Calculated properties

Calculations on NbCrGe in P-62m with r2SCAN+rVV10 yield a shear modulus of 71 GPa and a Young's modulus of 182 GPa. Calculations on AgTe2 in Pa-3 with r2SCAN yield a shear modulus of 16 GPa and a Young's modulus of 43 GPa. With r2SCAN, we obtain for AlSbO4 in Cmmm a shear modulus of 135 GPa and a Young's modulus of 337 GPa. Calculations on Sc2GaGe in Amm2 with r2SCAN yield a shear modulus of 64 GPa and a Young's modulus of 156 GPa.